Simulation summary

We ran transition-state theory on r2SCAN+rVV10 on the reaction [C4H9S]* + HfCp(OMe)3 → OMe* + [C4H9S]Hf(C5H5)(OMe)2 (HfCp(OMe)3 = (cyclopentadienyl)trimethoxohafnium) at a full inhibitor layer of butanethiol (bound by BuSH → C4H9S* + ½ H2; 6.1 per nm²), less one molecule per cell, on bare Cu(111) surface (cell footprint 1.48 nm², gas pressure set to 10 Pa) (remark: not checked against measurements; from a constrained structure, not a true saddle; with estimated vibrations) and found that its log10 of net reaction events per site per second at 150 °C, disregarding competing reactions is -31.4, its log10 of net reaction events per site per second at 250 °C, disregarding competing reactions is -26.2 and its log10 of net reaction events per site per second at 350 °C, disregarding competing reactions is -22.6. When the reaction [C4H9S]* + MoO2Br2 → Br* + [C4H9S]MoO2Br* at a full inhibitor layer of butanethiol (bound by BuSH → C4H9S* + ½ H2; 5.6 per nm²), less one molecule per cell, on TiN (100), bare (cell footprint 1.78 nm², gas pressure set to 10 Pa) is calculated with transition-state theory on rev-vdW-DF2//r2SCAN+rVV10 (remark: not checked against measurements; a higher saddle may lie on the way; from a constrained structure, not a true saddle; in the adsorbed product the ligand only bridges to the surface; other bonds change too; the reference layer relaxed to a lower form; the top is only an upper limit; the top may be a constrained point on the way into the layer; the top of the way in, as none of the reaction's own was located; with estimated vibrations), the log k$_{b}$ (base 10, backward reaction, s⁻¹) at 400 °C is -1.3. We ran transition-state theory on rev-vdW-DF2//r2SCAN+rVV10 on the reaction C4H9O3P* + H* + H2O → BuPO3H2 + OH* at a full inhibitor layer of butylphosphonic acid (bound by BuPO3H2 → PC4H10O3* + H*; 2.8 per nm²) on wurtzite CoO(0001) with 5.7 bridging OH per nm² (a model of cobalt's native oxide) (1.40 nm² cell, gas at 10 Pa) (remark: r2SCAN+rVV10 missed its lab check on layers' densities and losses; a higher saddle may lie on the way; an unconfirmed saddle; this method nearly closes the oxide's gap; with estimated vibrations) and found that its log10 γ (γ = reaction probability per collision) at 250 °C is -10.3. When tetrakis(dimethylamido)hafnium adsorbed on Ge(100)-(2×1) with H-Ge-Ge-H surface dimers (one H per dimer atom) (simulation cell cross-section 1.28 nm²) is calculated with transition-state theory on ωB97M-V//r2SCAN+rVV10 (remark: not checked against measurements), the log10 of the molecular desorption rate constant in s⁻¹ at 150 °C is 10.5 and the log10 of the molecular desorption rate constant in s⁻¹ at 250 °C is 12.2. We ran transition-state theory on ωB97M-V//r2SCAN+rVV10 on the reaction [C6H5FN]* + HfCl4 → Cl* + [C6H5FN]HfCl3 at a full inhibitor layer of FC6H4NH2 (bound by FC6H4NH2 + OH* → C6H5NF* + H2O; 3.3 per nm²), less one molecule per cell, on amorphous HfO$_{2}$ with 6.7×10¹⁴ OH/cm² (cell footprint 1.19 nm², gas pressure set to 10 Pa) (remark: not checked against measurements; from a constrained structure, not a true saddle; one patch of a glass that a learned potential made; with estimated vibrations) and found that its log10 of the rate constant from the adsorbed state in s⁻¹ at 250 °C is -3.9. When (1,3-cyclohexadiene)(methylcyclopentadienyl)iridium adsorbed on a full inhibitor layer of (dimethylamino)trimethylsilane (bound by SiMe3(NMe2) + H* → SiC3H9* + C2H7N; 0.7 per nm²) on methylated amorphous SiO$_{2}$ with 2.8 Si-CH$_{3}$/nm² and 1.4 OH/nm² (model of SiOCH) (simulation cell cross-section 1.45 nm²) is calculated with rev-vdW-DF2//r2SCAN+rVV10 (remark: not checked against measurements; one patch of a glass that a learned potential made; the slab may have a lower form), the adsorption energy for molecular (undissociated) adsorption, negative if favorable is -0.62 eV. When the reaction NiCp2 → Ni(C5H5)* + C5H5* (NiCp2 = bis(cyclopentadienyl)nickel) at a full inhibitor layer of aniline (bound by aniline → C6H6N* + ½ H2; 1.9 per nm²), less one molecule per cell, on bare Ru(0001) surface (cell footprint 1.57 nm², gas pressure set to 10 Pa) is calculated with transition-state theory on optB88-vdW//r2SCAN+rVV10 (remark: not checked against measurements; a higher saddle may lie on the way; from a constrained structure, not a true saddle; with estimated vibrations), the activation energy of the reaction from the adsorbed state, from the local Arrhenius slope at 250 °C is 0.23 eV, the log10 of the rate constant from the adsorbed state in s⁻¹ at 250 °C is 11.5, the log k$_{b}$ (base 10, backward reaction, s⁻¹) at 250 °C is 2.1 and the log10 γ (γ = reaction probability per collision) at 250 °C is 0.0. We ran transition-state theory on optB88-vdW//r2SCAN+rVV10 on the reaction N-H* + Al(iBu)3 → N-Al(iBu)2* + isobutane (Al(iBu)3 = triisobutylaluminium) on amorphous Si3N4 with 4.3 NH2 and 4.3 NH per nm² (2.33 nm² cell, gas at 10 Pa) (remark: r2SCAN+rVV10 missed its lab check on sticking probabilities; a lower path may exist; its edge-sharing tetrahedra may be unusually reactive; one patch of a glass that a learned potential made; the slab has a lower form) and found that its activation energy of the reaction from the adsorbed state, from the local Arrhenius slope at 250 °C is 1.14 eV, its log10 of the rate constant from the adsorbed state in s⁻¹ at 250 °C is -0.3, its log k$_{b}$ (base 10, backward reaction, s⁻¹) at 250 °C is -9.0 and its log10 γ (γ = reaction probability per collision) at 250 °C is -0.9. We ran transition-state theory on optB88-vdW//r2SCAN+rVV10 on tricarbonyl(trimethylenemethane)ruthenium adsorbed on a full inhibitor layer of (dimethylamino)trimethylsilane (bound by SiMe3(NMe2) → SiC3H9* + C2H6N*; 1.1 per nm²) on O-precovered Mo(110) (θ = 0.5 ML, threefold hollows, 2×1 structure) (cell footprint 1.82 nm², gas pressure set to 10 Pa) (remark: not checked against measurements; with estimated vibrations) and found that its log10 of the fractional coverage of physisorbed or chemisorbed intact molecules in equilibrium with the gas at 250 °C, not counting reactions is -6.8. When Mo(CO)6 adsorbed on rutile SnO$_{2}$(110) terminated by 4.7 terminal and 4.7 bridging OH groups per nm² (simulation cell cross-section 1.29 nm²) is calculated with ωB97M-V//r2SCAN+rVV10 (remark: not checked against measurements; sensitive to the slab's thickness), the adsorption energy for molecular (undissociated) adsorption, negative if favorable is -0.46 eV. When the reaction Mo(PhEt)(PhEt·H)* + H2 → MoH(PhEt)* + PhEt·H2 on a-Ta$_{2}$O$_{5}$ (4.7 OH/nm²) bearing O-Mo(PhEt)(PhEt·H)* formed by O-H* + Mo(PhEt)2 → O-Mo(PhEt)(PhEt·H)* (cell footprint 1.27 nm², gas pressure set to 10 Pa) is calculated with transition-state theory on optB88-vdW//r2SCAN+rVV10 (remark: not checked against measurements; a lower path may exist; a structure isn't fully relaxed; one patch of a glass that a learned potential made; the precursor's own reaction is doubtful; the reference surface isn't in its lowest form; the saddle may be that of another motion; the slab has a lower form; the surface rearranged as it relaxed), the log k$_{b}$ (base 10, backward reaction, s⁻¹) at 250 °C is 11.4 and the log10 γ (γ = reaction probability per collision) at 250 °C is -7.8. When the reaction [C2H5O]* + HfCl4 → Cl* + [C2H5O]HfCl3 at a full inhibitor layer of ethanol (bound by EtOH → C2H5O* + ½ H2; 7.8 per nm²) on distorted cubic TaN(100), bare (cell footprint 1.54 nm², gas pressure set to 10 Pa) is calculated with transition-state theory on rev-vdW-DF2//r2SCAN+rVV10 (remark: not checked against measurements; a structure isn't fully relaxed; from a constrained structure, not a true saddle; its electronic state is in doubt; the final products' energy is unknown; the ideal slab's distortion is peculiar to this cell; with estimated vibrations), the log10 of net reaction events per site per second at 150 °C, disregarding competing reactions is -57.6, the log10 of net reaction events per site per second at 250 °C, disregarding competing reactions is -46.8 and the log10 of net reaction events per site per second at 350 °C, disregarding competing reactions is -39.5. We ran optB88-vdW//r2SCAN+rVV10 on the reaction O-H* + Ru(dmpd)2 → O-Ru(dmpd)* + Hdmpd (Ru(dmpd)2 = bis(2,4-dimethylpentadienyl)ruthenium) on amorphous Al$_{2}$O$_{3}$ with 7.2×10¹⁴ OH/cm² (simulation cell cross-section 2.22 nm²) (remark: not checked against measurements; one patch of a glass that a learned potential made; the slab has a lower form) and found that its energy of the adsorbed products relative to the separated reactants is -0.65 eV, its reaction energy including product desorption, relative to the separated reactants is 0.29 eV and its energy required to desorb the gaseous product is 0.94 eV. When the reaction C5H7O2* + H2 → Hacac + H* at a full inhibitor layer of acetylacetone (enol) (bound by Hacac → C5H7O2* + ½ H2; 2.7 per nm²) on bare Co(0001) surface (cell footprint 1.47 nm², gas pressure set to 10 Pa) is calculated with transition-state theory on optB88-vdW//r2SCAN+rVV10 (remark: r2SCAN+rVV10 missed its lab check on layers' densities and losses), the activation energy of the reaction from the adsorbed state, from the local Arrhenius slope at 250 °C is 1.14 eV, the log10 of the rate constant from the adsorbed state in s⁻¹ at 250 °C is -0.1 and the log10 γ (γ = reaction probability per collision) at 250 °C is -13.1. We ran transition-state theory on optB88-vdW//r2SCAN+rVV10 on the reaction Mo(PhEt)2 → C16H19Mo* + H* (by C-H scission; Mo(PhEt)2 = bis(ethylbenzene)molybdenum) at a full inhibitor layer of aniline (bound by aniline → C6H6N* + ½ H2; 2.7 per nm²), less one molecule per cell, on bare W(110) surface (cell footprint 1.48 nm², gas pressure set to 10 Pa) (remark: not checked against measurements; a structure isn't fully relaxed; with estimated vibrations) and found that its log10 γ (γ = reaction probability per collision) at 250 °C is 0.0. We ran transition-state theory on r2SCAN+rVV10 on the reaction O-[C3H9Si]* + Ru(EtCp)2 → O-Ru(EtCp)* + [C3H9Si]EtCp (Ru(EtCp)2 = bis(ethylcyclopentadienyl)ruthenium) at a full inhibitor layer of (dimethylamino)trimethylsilane (bound by SiMe3(NMe2) + H* → SiC3H9* + C2H7N; 2.7 per nm²) on native oxide of molybdenum, modeled as amorphous MoO$_{3}$ with 4.1 OH per nm² (cell footprint 1.46 nm², gas pressure set to 10 Pa) (remark: not checked against measurements; a higher saddle may lie on the way; a structure isn't fully relaxed; from a constrained structure, not a true saddle; one patch of a glass that a learned potential made; with estimated vibrations) and found that its log10 of the forward prefactor in s⁻¹ at 250 °C, with the adsorbed state as the initial state is 13.2. When the reaction [C4H10O3P]H* + Hf(NMe2)4 → [C4H10O3P]Hf(NMe2)3* + HNMe2 (Hf(NMe2)4 = tetrakis(dimethylamido)hafnium) at a full inhibitor layer of butylphosphonic acid (bound by BuPO3H2 + OH* → PC4H10O3* + H2O; 4.5 per nm²), less one molecule per cell, on hydroxylated ZrO$_{2}$(-111) in the monoclinic phase, with 4.5 bridging OH/nm² (cell footprint 1.33 nm², gas pressure set to 10 Pa) is calculated with transition-state theory on ωB97M-V//r2SCAN+rVV10 (remark: not checked against measurements; a chelated product may be lower; the reference layer relaxed to a lower form; the top may be a constrained point on the way into the layer; with estimated vibrations), the log10 of net reaction events per site per second at 150 °C, disregarding competing reactions is 4.0, the log10 of net reaction events per site per second at 250 °C, disregarding competing reactions is 2.9 and the log10 of net reaction events per site per second at 350 °C, disregarding competing reactions is 1.8. We ran HSE06-D3(BJ)//r2SCAN+rVV10 on the reaction Ru(tmm)(CO)3 → RuC7H6O3* (in which the surface's O-H bond parts; Ru(tmm)(CO)3 = tricarbonyl(trimethylenemethane)ruthenium) at a full inhibitor layer of (dimethylamino)trimethylsilane (bound by SiMe3(NMe2) + H* → SiC3H9* + C2H7N; 2.8 per nm²), less one molecule per cell, on hydroxylated wurtzite ZnO(0001), with 5.6 bridging OH per nm² (1.44 nm² cell) (remark: not checked against measurements; other bonds change too; the polar slab has an unscreened field) and found that its energy of the adsorbed products relative to the separated reactants is -1.21 eV. When dichlorobis(cyclopentadienyl)hafnium adsorbed on amorphous RuO$_{2}$ film on Ru(0001) bearing 3.8 OH/nm² (model of the native oxide on Ru) (cell footprint 1.57 nm², gas pressure set to 10 Pa) is calculated with transition-state theory on r2SCAN+rVV10 (remark: not checked against measurements; includes a rearrangement of the surface; one patch of a glass that a learned potential made), the log10 of the fractional coverage of physisorbed or chemisorbed intact molecules in equilibrium with the gas at 250 °C, not counting reactions is -0.6. When the reaction [C2H3O2]* + Hf(NMe2)4 → NMe2* + [C2H3O2]Hf(NMe2)3* (Hf(NMe2)4 = tetrakis(dimethylamido)hafnium) at a full inhibitor layer of acetic acid (bound by AcOH → C2H3O2* + ½ H2; 7.2 per nm²), less one molecule per cell, on bare Pt(111) surface (cell footprint 1.67 nm², gas pressure set to 10 Pa) is calculated with transition-state theory on rev-vdW-DF2//r2SCAN+rVV10 (remark: not checked against measurements; from a constrained structure, not a true saddle; with estimated vibrations), the log10 of the rate constant from the adsorbed state in s⁻¹ at 250 °C is -23.4. We ran HSE06-D3(BJ)//r2SCAN+rVV10 on methoxo(methyl)bis(methylcyclopentadienyl)hafnium adsorbed on Si(100)(2×1) saturated with one NH$_{2}$/H pair per dimer (all NH$_{2}$ on one side of the row) (simulation cell cross-section 1.18 nm²) (remark: not checked against measurements; crowded by its periodic images) and found that its adsorption energy for molecular (undissociated) adsorption, negative if favorable is -0.91 eV. We ran r2SCAN+rVV10 on the reaction O-H* + MoO2Cl2 → O-MoO2Cl* + HCl on Si0.5Ge0.5(100), with OH on each dimer's Si and H on its Ge, on alternate sides of the row (1.22 nm² cell) (remark: this method missed its lab check on barriers; a lower, reacted state exists; one random arrangement of the alloy) and found that its barrier height measured from the adsorbed state is 0.67 eV. We ran transition-state theory on optB88-vdW//r2SCAN+rVV10 on the reaction MoO2Cl2 → MoOCl2* + O* at a full inhibitor layer of butanethiol (bound by BuSH → C4H9S* + ½ H2; 6.5 per nm²) on NiAl (110), bare (cell footprint 0.92 nm², gas pressure set to 10 Pa) (remark: not checked against measurements; from a constrained structure, not a true saddle; includes a rearrangement of the surface; the inhibitors move aside, over an unknown barrier; the top may be a constrained point on the way into the layer; with estimated vibrations) and found that its log10 of the rate constant from the adsorbed state in s⁻¹ at 400 °C is -2.2. When the reaction O-H* + MoCl5 → O-MoCl4* + HCl on GaN(0001), with OH on three in four of the top Ga atoms and H2O on the rest (1.05 nm² cell, gas at 10 Pa) is calculated with transition-state theory on rev-vdW-DF2//r2SCAN+rVV10 (remark: this method missed its lab check on sticking probabilities; a higher saddle may lie on the way; a lower, reacted state exists; other bonds change too; the polar slab has an unscreened field; the slab has a lower form), the log k$_{b}$ (base 10, backward reaction, s⁻¹) at 250 °C is 6.8 and the log10 γ (γ = reaction probability per collision) at 250 °C is -2.1. We ran optB88-vdW//r2SCAN+rVV10 on (1-ethyl-1,4-cyclohexadiene)(ethylbenzene)ruthenium adsorbed on amorphous InGaZnO$_{4}$ with 6.9×10¹⁴ OH/cm² (simulation cell cross-section 1.16 nm²) (remark: not checked against measurements; crowded by its periodic images; one patch of a glass that a learned potential made; the slab has a lower form) and found that its adsorption energy for molecular (undissociated) adsorption, negative if favorable is -1.39 eV. When the reaction HfCl4 → HfCl3* + Cl* at a full inhibitor layer of butanethiol (bound by BuSH → C4H9S* + H*; 3.6 per nm²), less one molecule per cell, on adsorbate-free (111) surface of CoSi$_{2}$ whose outermost trilayer is Si-Co-Si (simulation cell cross-section 1.10 nm²) is calculated with r2SCAN+rVV10, the transition-state Hf–Cl distance (reacting atoms) is 3.21 Å, the transition-state Hf–Si distance (reacting atoms) is 2.88 Å and the transition-state Cl–Si distance (reacting atoms) is 2.16 Å.